First-principles data

We ran PBEsol+D3(BJ) on BAlAs2 in P-3m1 and found that its electronic DOS in a window of about ±0.2 eV centered on the Fermi energy is 0.363 states/eV per atom and its average Fermi velocity is 9.039 10⁵ m/s.
We ran PET-OMat-S+D3(BJ) (machine-learned potential) on VAl3O6 in R3 and found that its min. optical phonon freq. at Γ (imag. as negative) is 261.5 cm-1.